Computed values

Within HSE06 (partly with r2SCAN force constants) + T-matrix, sulfur on the nitrogen site (S_N) in aluminum nitride (charge state +1) (remark: not checked against measurements; the defect's scattering is probably a little low; a weak resonance can come from the cell's size) is found to have a phonon frequency at the scattering resonance of 5.2 THz. A platinum interstitial defect (Ptᵢ) in alpha-quartz silicon dioxide (charge -1, spin 1/2, about C1 symmetry, nucleus: O with 2 Si at 1.61 Å, 2.81 Å from the atom with the most spin) was studied in r2SCAN on HSE06 geometries (remark: this charge is never the stable one), where its oxygen-17 quadrupole coupling constant (QCC) equals -5.57 MHz and its net spin within the atom's Voronoi cell equals 0.013 electrons. Within optB88-vdW//rev-vdW-DF2, CH₂C(CH₂)CH₂O(ads) → CH₂C(CH)CH₂O(ads) + H(ads) on the Ru(10-15) surface (remark: not checked against measurements) is found to have a surface reaction energy ΔE, each adsorbate in its own cell of 0.06 eV. oxygen vacancy, low-density amorphous InGaZnO₄, 5.24 g/cc was studied in r2SCAN + transition-state theory (remark: a learned potential made the glass; not checked against measurements), where its sample-to-sample standard deviation of the diffusion activation energy, charge +2, 100–400 °C equals 0.24 eV.